Calculated properties

## clean α-Al2O3(0001), surface Al atom (bonded to 3 O, and to C of the adsorbate; 0.3 Å above the adsorbate-free surface's top heavy atom) beside intact adsorbed Pt(MeCp)Me3, surface coverage 0.73 nm⁻²
PBEsol ΔSCF on r2SCAN+rVV10 geometries results
remark: its lab check passed, but had no case like this; its calibration, in a metal, may not carry over
Al 2p3/2 BE (vs. E_vac of the adsorbate-free surface, one-point calibration to experiment): 78.05 eV

## bare RuAl(110), surface Al atom (bonded to 6 Ru and 3 Al, and to Cl of the adsorbate; level with the adsorbate-free surface's top heavy atom; one of 3 alike) beside reacted SiMeCl3 (split into CH3Si (on Al and Ru) and 3 × Cl (on Al and Ru)), coverage 1.00 per nm²
r2SCAN ΔSCF on r2SCAN+rVV10 geometries results
remark: its lab check passed, but had no case like this; its calibration, in a metal, may not carry over; other products may be lower
Al 2p3/2 core-electron binding energy (CEBE) from EF on a scale anchored to one measured line: 72.24 eV